Within optB86b-vdW on r2SCAN geometries, Mo dissolved in Si2 Ti1 (Fddd) (rich limits set by the pure elements or spontaneous vacancies, ignoring other compounds) (remark: not checked against measurements) is found to have a Q_int (equilibrium, Ti-rich, from the most stable site) of 3.71 eV and a Q_int (equilibrium, Si-rich, from the most stable site) of 5.36 eV.
Ni dissolved in N1 W1 (Pm-3m) (rich limits set by the pure elements or spontaneous vacancies, ignoring other compounds) was studied in r2SCAN meta-GGA (remark: not checked against measurements; this route is in doubt), where its Q_int (equilibrium, W-rich, from the most stable site) equals 5.95 eV and its Q_int (equilibrium, N-rich, from the most stable site) equals 5.95 eV.
Fe dissolved in N1 Ti1 (Fm-3m) (rich limits set by the pure elements or spontaneous vacancies, ignoring other compounds) was studied in optB86b-vdW on r2SCAN geometries (remark: not checked against measurements), where its Q_int (equilibrium, Ti-rich, from the most stable site) equals 4.05 eV and its Q_int (equilibrium, N-rich, from the most stable site) equals 6.57 eV.
Co dissolved in Si2 Ta1 (P6222) (rich limits set by the pure elements or spontaneous vacancies, ignoring other compounds) was studied in r2SCAN meta-GGA (remark: not checked against measurements), where its Q_int (equilibrium, Ta-rich, from the most stable site) equals 3.72 eV and its Q_int (equilibrium, Si-rich, from the most stable site) equals 3.07 eV.
Within r2SCAN meta-GGA, Al dissolved in N1 Zr1 (Fm-3m) (rich limits set by the pure elements or spontaneous vacancies, ignoring other compounds) (remark: not checked against measurements) is found to have a Q_int (equilibrium, Zr-rich, from the most stable site) of 8.37 eV and a Q_int (equilibrium, N-rich, from the most stable site) of 10.59 eV.
Ag dissolved in Ni1 Si1 (Pnma) (rich limits set by the pure elements or spontaneous vacancies, ignoring other compounds) was studied in RPBE on r2SCAN geometries (remark: not checked against measurements), where its Q_int (equilibrium, Ni-rich, from the most stable site) equals 3.91 eV and its Q_int (equilibrium, Si-rich, from the most stable site) equals 3.15 eV.
Ru dissolved in N3 Nb4 (I4/mmm) (rich limits set by the pure elements or spontaneous vacancies, ignoring other compounds) was studied in r2SCAN meta-GGA (remark: not checked against measurements), where its Q_int (equilibrium, Nb-rich, from the most stable site) equals 6.16 eV and its Q_int (equilibrium, N-rich, from the most stable site) equals 7.79 eV.
Within optB86b-vdW on r2SCAN geometries, Mg dissolved in C1 W1 (P-6m2) (rich limits set by the pure elements or spontaneous vacancies, ignoring other compounds) (remark: not checked against measurements) is found to have a Q_int (equilibrium, W-rich, from the most stable site) of 7.54 eV and a Q_int (equilibrium, C-rich, from the most stable site) of 8.03 eV.
Within PBEsol on r2SCAN geometries, Al dissolved in Mo1 Si2 (I4/mmm) (rich limits set by the pure elements or spontaneous vacancies, ignoring other compounds) (remark: not checked against measurements; may not be converged with the cell's size; this route is in doubt) is found to have a Q_int (equilibrium, Mo-rich, from the most stable site) of 6.68 eV and a Q_int (equilibrium, Si-rich, from the most stable site) of 5.78 eV.
Within r2SCAN meta-GGA, dissolved Ru in Mo2N (I41/amd) (rich limits set by the pure elements or spontaneous vacancies, ignoring other compounds) (remark: not checked against measurements; the host's order may not be its lowest; the perfect host can distort, which makes this less sure; a lower, rearranged form of the interstitial may be missing; a lower, disordered structure isn't counted; this route is in doubt) is found to have a Q_int (equilibrium, Mo-rich, from the most stable site) of 6.11 eV and a Q_int (equilibrium, N-rich, from the most stable site) of 6.13 eV.
Dissolved Ru in TaN (P-6m2) (rich limits set by the pure elements or spontaneous vacancies, ignoring other compounds) was studied in PBEsol on r2SCAN geometries (remark: not checked against measurements), where its Q_int (equilibrium, Ta-rich, from the most stable site) equals 9.60 eV and its Q_int (equilibrium, N-rich, from the most stable site) equals 12.27 eV.
Within r2SCAN meta-GGA, Ru dissolved in N1 Nb2 (P-31m) (rich limits set by the pure elements or spontaneous vacancies, ignoring other compounds) (remark: not checked against measurements; a lower, disordered structure isn't counted; this route is in doubt) is found to have a Q_int (equilibrium, Nb-rich, from the most stable site) of 4.21 eV and a Q_int (equilibrium, N-rich, from the most stable site) of 5.79 eV.
Within optB86b-vdW on r2SCAN geometries, dissolved Cu in Ta2N (P-31m) (rich limits set by the pure elements or spontaneous vacancies, ignoring other compounds) (remark: not checked against measurements) is found to have a Q_int (equilibrium, Ta-rich, from the most stable site) of 3.50 eV and a Q_int (equilibrium, N-rich, from the most stable site) of 5.05 eV.
Within r2SCAN meta-GGA, Li dissolved in Hf1 N1 (Fm-3m) (rich limits set by the pure elements or spontaneous vacancies, ignoring other compounds) (remark: not checked against measurements) is found to have a Q_int (equilibrium, Hf-rich, from the most stable site) of 6.58 eV and a Q_int (equilibrium, N-rich, from the most stable site) of 7.46 eV.
Ru dissolved in C1 Mo2 (Pbcn) (rich limits set by the pure elements or spontaneous vacancies, ignoring other compounds) was studied in optB86b-vdW on r2SCAN geometries (remark: not checked against measurements; a lower, disordered structure isn't counted; this route is in doubt), where its Q_int (equilibrium, Mo-rich, from the most stable site) equals 5.03 eV and its Q_int (equilibrium, C-rich, from the most stable site) equals 5.31 eV.
Within RPBE on r2SCAN geometries, Na dissolved in Co1 Si2 (Fm-3m) (rich limits set by the pure elements or spontaneous vacancies, ignoring other compounds) (remark: not checked against measurements) is found to have a Q_int (equilibrium, Co-rich, from the most stable site) of 2.57 eV and a Q_int (equilibrium, Si-rich, from the most stable site) of 2.17 eV.